{"compound": "formation of 2 NH2* from N2H4* on Mo(321) at a precoverage of 1.2 C6H6 nm⁻²", "system": "in-plane cell area 1.67 nm²", "method": "r2SCAN+rVV10//rev-vdW-DF2", "remark": "not checked against measurements", "Δ_rE for separately adsorbed species [eV]": -3.79}
{"compound": "N-doped amorphous Ga-Zn-O (one N_O, Ga:Zn = 1:2)", "system": "charge 0, with N bonded to Zn at 1.87 Å, Ga at 1.90 Å, Zn at 2.02 Å, Zn at 2.05 Å", "method": "r2SCAN", "remark": "a learned potential made the glass", "net charge on that N (Bader partitioning) [e]": -1.29}